Calculated properties

- corundum (aluminum(III) oxide), substitutional molybdenum impurity at the aluminum site, charge -1, spin 1, about C3 symmetry, nucleus: Al with 6 O at 1.88 to 2.00 Å, 2.53 Å from the atom with the most spin: HSE06 hybrid DFT (remark: the isotropic part lacks core polarization) ²⁷Al principal hyperfine constant Aii (smallest in magnitude) -9.66 MHz, ²⁷Al principal hyperfine constant Aii (middle in magnitude) -10.8 MHz, aluminum-27 A-tensor principal value with the largest magnitude -10.8 MHz
- wurtzite AlN (space group P63mc), Ga on Al's site next to a vacancy of N, charge +2, spin 1/2, about Cs symmetry, nucleus: Al with 4 N at 1.88 to 1.89 Å, 3.13 Å from the atom with the most spin: HSE06 hybrid DFT (remark: the isotropic part lacks core polarization) ²⁷Al principal hyperfine constant Aii (smallest in magnitude) 10.4 MHz, ²⁷Al principal hyperfine constant Aii (middle in magnitude) 10.4 MHz, aluminum-27 A-tensor principal value with the largest magnitude 11.6 MHz